First-principles data

Within DFT-r2SCAN, ordered Mg1.5Zn0.5Ag3 in P2_1/m is found to have a ΔE_f of -0.14 eV/atom.

Cu8Si in Cmcm was studied in DFT-r2SCAN, where its ΔE_f equals -0.04 eV/atom.